cubic Lu2Ge2O7 was studied in r2SCAN, where its r2SCAN-BTE phonon thermal conductivity at room temperature, maximised over all directions equals 4.51 W m⁻¹ K⁻¹.